First-principles data

Calculations on Ni impurity in RhAl (Pm-3m) (rich limits set by the pure elements or spontaneous vacancies, ignoring other compounds) with r2SCAN (remark: this method missed its lab check) yield an equilibrium activation energy of diffusion by Al vacancies, from its most stable site (Rh-rich) of 2.75 eV and an equilibrium activation energy of diffusion by Al vacancies, from its most stable site (Al-rich) of 6.68 eV.